First-principles data

crystal  system  method  remark  result
α-cristobalite SiO2(101) with 4.9 single silanols per nm²  reaction O-SiH(NMe2)2* + H2O → O-SiH(NMe2)(OH)* + HNMe2 (co-reactant's ligand exchange; following O-H* + SiH(NMe2)3 → O-SiH(NMe2)2* + HNMe2; the grafted Si is bonded to one O of the surface), 1.63 nm² cell  ωB97M-V//r2SCAN+rVV10 with a CCSD(T) cluster correction  r2SCAN+rVV10 missed its lab check on barriers; a higher saddle may lie on the way; other bonds change too; the by-product is still bonded  Eb,rev referenced to the adsorbed products 0.59 eV
near-interface N dangling bond back-bonded to two Ga and one Al for Si3N4 on polar Al0.25Ga0.75N faces  1.0 Å into the Al0.25Ga0.75N from interface 2, the N face, (000-1), of Al0.25Ga0.75N against Si3N4, total charge 0, reaction: N-H + H′2 → N-H′ + HH′  r2SCAN+rVV10  one path at one site in one model; an end point may not be fully relaxed; the path dips below its end; more than one step, with one saddle converged; not checked against measurements  reverse barrier 1.57 eV
(0001) surface of β-Si3N4 terminated by NH2 (6.0 nm⁻²) and NH (6.0 nm⁻²)  etch step (*N)2(*NH)SiBr + H2O(g) → (*N)2SiBr(OH)···*NH2 (H2O adding across the Si-N back bond (to *NH)), cell area 1.50 nm²  RPBE//r2SCAN+rVV10  r2SCAN+rVV10 missed its lab check on barriers; a lower path may exist; other bonds change too; the product isn't quite the equation's  reverse barrier 2.96 eV
Ga dangling bond with two As and one O back-bond near the Al2O3/Ga-terminated GaAs(001) interface  0.8 Å into the GaAs from interface 1, the upper cation-terminated (001) face of GaAs against Al2O3, total charge 0, reaction: Ga• + H2O → Ga-OH + H  HISS  one path at one site in one model; the released atom ends up bonded, not free; an end point may not be fully relaxed; more than one step, with one saddle converged; the products have a lower arrangement; not checked against measurements  reverse barrier 0.39 eV
a Ga dangling bond (backed by three N) near the interface of Al2SiO5 on GaN(0001)  0.9 Å into the GaN from interface 1, the Ga face, (0001), of GaN against Al2SiO5, total charge 0, reaction: Ga• + H2 → Ga-H + H  r2SCAN+rVV10  one path at one site in one model; the end was held apart, and is no minimum; the released atom ends up bonded, not free; not checked against measurements  reverse barrier 0.18 eV; energy of the final state relative to the initial state 0.42 eV
near-interface regular Zn–O bond, a-HfO2 on a-InGaZn4O7  0.2 Å into the amorphous HfO2 from interface 1, total charge 0, reaction: among the atoms of Zn-O + H2O, a step that breaks O-Hf and O-H and forms Ga-O, Zn-O, Zn-O, O-Hf and O-H  r2SCAN+rVV10  one path at one site in one model; a more direct path may be much lower; the products have a lower arrangement; not checked against measurements  reverse barrier 0.21 eV
oxygen vacancy (V_O) close to the interface between amorphous HfO2 and amorphous In2O3  2.0 Å into the amorphous HfO2 from interface 1, total charge 0, reaction: the O vacancy + H2 → 2 H on its cations  RPBE  one path at one site in one model; the H2 is bound to the site; a lower spin state wasn't relaxed; not checked against measurements  reverse barrier 0.97 eV
near-interface regular Ga–O bond, a-Al2O3 on a-In3GaZn2O8  0.4 Å into the amorphous Al2O3 from interface 1, total charge 0, reaction: Ga-O + H2O → Ga-OH + H-O  HSE06  one path at one site in one model; the end is hardly a minimum; the products have a lower arrangement; not checked against measurements  reverse barrier 0.02 eV; energy of the final state relative to the initial state 0.84 eV
clean, stepped (001) surface of silicon (2×1, SB steps, rebonded edge)  reaction AsH2C(CH3)3(g) → AsHC(CH3)3* + H* (dissociative adsorption) at two neighbouring rebonded atoms at a step's foot (bare Si and bare Si), 4.73 nm² supercell  HSE06-D3(BJ)//r2SCAN+rVV10  r2SCAN+rVV10 missed its lab check on barriers; a structure isn't fully relaxed; the steps were kept buckled, though a level form with spins is lower in some methods  reverse barrier 1.29 eV
N dangling bond (backed by three Ga) near the interface of Si3N4 on the polar faces of GaN  0.8 Å into the GaN from interface 2, the N face, (000-1), of GaN against Si3N4, total charge 0, reaction: N-H + H′2 → N-H′ + HH′  r2SCAN  one path at one site in one model; an end point may not be fully relaxed; more than one step, with one saddle converged; not checked against measurements  reverse barrier 0.79 eV
N_2O≡Si dangling bond near the Si(001)/Si4O5N2 interface  1.9 Å into the amorphous Si4O5N2 from interface 1, total charge 0, reaction: Si-H + NH3 → Si-NH2 + H2  HISS  one path at one site in one model; a route with other bond changes is lower; an end point may not be fully relaxed; more than one step, with one saddle converged; not checked against measurements  reverse barrier 2.66 eV
oxygen vacancy (V_O) close to the interface between amorphous Al2O3 and amorphous InGa3Zn2O8  0.4 Å into the amorphous Al2O3 from interface 2, total charge +1, reaction: H in the O vacancy → the vacancy + H on a nearby anion  HSE06  one path at one site in one model; the products have a lower arrangement; not checked against measurements  reverse barrier 0.37 eV; energy of the final state relative to the initial state 1.41 eV
OH-terminated α-Al2O3(0001) with a bridging-OH coverage of 15.3 per nm²  reaction O-H* + BCl3 → O-BCl2* + HCl (first ligand exchange), 1.37 nm² supercell  RPBE//r2SCAN+rVV10  r2SCAN+rVV10 missed its lab check on barriers; other bonds change too  Eb,rev referenced to the adsorbed products 0.35 eV; overall energy barrier including desorption (largest rise from any state to a later one) 0.38 eV
bare (001) surface of monoclinic HfO2  etch step *HfF2 + HF(g) → *HfF2-F + H (on 1 O) (HF splitting its H-F bond; once the site has reacted with 2 HF), 1.06 nm² supercell  r2SCAN+rVV10  not checked against measurements; a barrierless path may exist; a higher saddle may lie on the way; a lower path may exist; the product is barely a minimum; the saddle covers only a later part of the step; the saddle covers only part of the step; the saddle may be that of another motion; the surface is metastable, as it has a lower form  reverse barrier 0.00 eV
regular Si-N bond near the interface of Si3N4 on Si(001)  0.5 Å into the Si from interface 1, total charge 0, reaction: Si-N + H2O → Si-OH + H-N  RPBE  one path at one site in one model; not checked against measurements  reverse barrier 0.51 eV
Si(001)-(2×1) with spectator H adatoms and a single Ga atom buried directly below the reaction site  reaction Ge2H6(g) → GeH3* + GeH3* (dissociative adsorption) at the two atoms of one dimer (bare Si and bare Si), 2.36 nm² supercell  rev-vdW-DF2//r2SCAN+rVV10  r2SCAN+rVV10 missed its lab check on barriers; other bonds change too; the product isn't quite the equation's  reverse barrier 0.83 eV